DFT results

formula; method; energy relative to the initial configuration [eV]
Si: silicon with 1 C, 2 N and 1 H added, and 1 Si removed, in charge state +1, structure 55acca; DFT-r2SCAN; -0.69